Calculated properties

We ran GGA-PBE on Ni<sub>3</sub>AgMg<sub>4</sub> (Cmmm) and found that its computed band-gap energy is 0.00 eV. We ran HSE06@PBE on Ge<sub>2</sub>O<sub>3</sub>H<sub>2</sub> (R-3) and found that its computed band-gap energy is 6.05 eV. We ran GW (G0W0@PBE) on In<sub>3</sub>BN<sub>4</sub> (P3m1) and found that its computed band-gap energy is 0.70 eV. When WCrCN (I-4m2) (under 2 GPa) is calculated with GGA-PBEsol, the computed band-gap energy is 0.00 eV. When Ge<sub>2</sub>Si<sub>5</sub>C<sub>5</sub> (P3m1) (under 0.5 GPa) is calculated with rev-vdW-DF2, the computed band-gap energy is 0.00 eV. We ran GGA-PBE on AgPd<sub>6</sub>AuSn<sub>4</sub> (P-3m1) (under 1.5 GPa) and found that its computed band-gap energy is 0.00 eV. When TaRhIr2 (P4/mmm) (on the lattice of TaRhCo2) is calculated with GGA-PBE, the computed band-gap energy is 0.00 eV. When Li<sub>2</sub>AuAgSn<sub>2</sub> (P-6m2) (biaxially strained by -2% in the (0001) plane) is calculated with RPBE+D3, the computed band-gap energy is 0.00 eV. We ran r²SCAN on tetragonal perovskite PbTiO<sub>3</sub> (remark: doubtful: it relaxed to a cell whose proportions differ from the given one's by over 8%) and found that its computed band-gap energy is 2.12 eV. When wurtzite AlAs (P63mc) (-3.6% uniaxial strain along [11-20]) is calculated with HSE06@PBE, the computed band-gap energy is 2.03 eV. Measurements on unstrained AlAs (F-43m) find a band gap of 2.17 eV (300 K, indirect). We ran LDA on Fe<sub>6</sub>Ga<sub>2</sub>C (P4/mmm) and found that its computed band-gap energy is 0.00 eV. We ran GGA-PBE on ScAuO<sub>2</sub> (R-3m) (under 10 GPa) and found that its computed band-gap energy is 1.75 eV. When CsCl-type RbCl (+2.4% biaxial (110) strain at constant perpendicular cell length) is calculated with GGA-PBE, the computed band-gap energy is 4.92 eV. In the lab, unstrained RbCl (Fm-3m) shows a band gap of 8.3 eV. When NiCuBC (Amm2) is calculated with LDA, the computed band-gap energy is 0.00 eV. We ran B3PW91 on ordered BaSe<sub>0.5</sub>S<sub>0.5</sub> (P4/mmm) (biaxially strained by +1.2% in the (001) plane) and found that its computed band-gap energy is 3.37 eV. When ordered NiPdGe<sub>0.5</sub>Si<sub>1.5</sub> (Pm) (with the lattice vectors of Pt<sub>2</sub>Pd<sub>2</sub>GeSi<sub>3</sub>) is calculated with LAK, the computed band-gap energy is 0.00 eV. When Al4Se3S (P3m1) (-0.5% uniaxial strain along [11-20]) is calculated with HSE, the computed band-gap energy is 1.78 eV. We ran GGA-PBE on RuIrCo<sub>2</sub> (C2/m) (+0.8% uniaxial strain parallel to [010]) and found that its computed band-gap energy is 0.00 eV. We ran GGA-PBEsol on wurtzite ZnSe (P63mc) and found that its computed band-gap energy is 1.29 eV. In the lab, it shows a band gap of 2.8 eV (wurtzite, 0 K, direct). We ran HSE06@PBE on GaBAs2 (R3m) and found that its computed band-gap energy is 0.91 eV. We ran revPBE on RuGeO<sub>4</sub> (Cmmm) and found that its computed band-gap energy is 0.00 eV. When ordered CuIn<sub>0.5</sub>Ga<sub>0.5</sub>O<sub>2</sub> (P-3m1) (biaxially strained by -1.2% in the (0001) plane) is calculated with HSE, the computed band-gap energy is 1.71 eV. We ran PBE0 on Al3PAsSb (Cm) (+3% biaxial strain in the (001) plane) and found that its computed band-gap energy is 2.25 eV. We ran PBEsol+U on WTiO4 (I-4m2) and found that its computed band-gap energy is 0.00 eV.